DFT results

delafossite AgTaN2 in R-3m; PET-OMat-S (machine-learned potential); bulk modulus B0 173 GPa
PbCdSe2 in Cm; PET-OMAD-S (machine-learned potential); bulk modulus B0 57 GPa
GaAlP2 in P-4m2; MACE-MPA-0 (machine-learned potential); bulk modulus B0 88 GPa
Hf4Al2CN in P-3m1; PET-OMat-S (machine-learned potential); bulk modulus B0 142 GPa
Cd2In2O5 in P63/mmc; DFT (PBE); bulk modulus B0 116 GPa
Ag2Y in Fd-3m, at the lattice parameters of Li2Y; PET-OMat-S (machine-learned potential); bulk modulus B0 44 GPa
Fe3NiO4 in Pmmm; PET-OMat-S (machine-learned potential); bulk modulus B0 144 GPa
Cs2PtH6 in Fm-3m; MACE-MPA-0 (machine-learned potential); bulk modulus B0 18 GPa